When La6Pt5Cu (P-1) is calculated with DFT (r2SCAN), the volume is 25.0 Å³ per atom.
We ran DFT (r2SCAN) on monoclinic BaAl<sub>2</sub>GeO<sub>6</sub> (C2/c) and found that its electrons per atom (filled shells, Ge 4p) is 1.0, its band centre from the valence band top (filled shells, Ge 4p) is -3.80 eV, its electrons per atom (filled shells, O 2p) is 5.2 and its band centre from the valence band top (filled shells, O 2p) is -1.91 eV.
When monoclinic Na<sub>2</sub>Cr(AsO<sub>4</sub>)(CO<sub>3</sub>) (P2<sub>1</sub>/m) is calculated with r2SCAN+U, the hole mass (along b) is 18 m_e and the hole mass (at 5° from a) is 29 m_e.
When monoclinic Y<sub>3</sub>Zn<sub>4</sub>Ga<sub>2</sub> (C2/m) is calculated with DFT (r2SCAN), the interband ε2 (0.5 eV) is 65, the interband ε2 (0.75 eV) is 30, the interband ε2 (1 eV) is 16, the interband ε2 (1.25 eV) is 21, the interband ε2 (1.5 eV) is 21 and the interband ε2 (2 eV) is 10.
When rhombohedral Ca<sub>2</sub>CuO<sub>2</sub>I (R-3m) is calculated with hybrid DFT (HSE06), the calculated band gap is 3.55 eV.
When Ca2NiGe3 (Fmmm) is calculated with DFT (r2SCAN), the field gradient Vzz (Ni) is 2.16 ×10²¹ V/m², the field gradient's asymmetry (Ni) is 0.43, the quadrupole coupling size (Ni) is 8.47 MHz and the highest NQR line (Ni) is 4.37 MHz.
When orthorhombic AlNS<sub>2</sub>Cl<sub>4</sub> (Pnma) is calculated with r2SCAN+rVV10, the distance to the next valence band is 0.00 eV.
When Au3SnP7 (P21/m) is calculated with r2SCAN shifted to the HSE06 gap, the refractive index at 589 nm (at 12° from a) is 4.39, the refractive index at 589 nm (along b) is 5.24 and the refractive index at 589 nm (at 31° from c) is 5.09.
We ran r2SCAN shifted to the HSE06 gap on triclinic SrAsO<sub>3</sub> (P1) and found that its onset of direct absorption at 1 per μm is 5.20 eV, its calculated onset above band gap is 0.40 eV, its onset of direct absorption at 10 per μm is 5.33 eV, its direct absorption at 589 nm is 0.00 per μm and its efficiency of an ideal solar cell 0.5 μm thick by direct absorption is 0.0 %.
We ran DFT (r2SCAN) on Y2Pd12Si7 (P-3) and found that its volume is 15.6 Å³ per atom.
When weberite-type Ag<sub>2</sub>Te<sub>2</sub>O<sub>7</sub> is calculated with HSE06 + spin-orbit coupling, the mean electron mass is 0.50 electron masses.
When triclinic Li<sub>2</sub>SrHgF<sub>8</sub> (P-1) is calculated with DFT (r2SCAN), the volume is 13.8 Å³ per atom.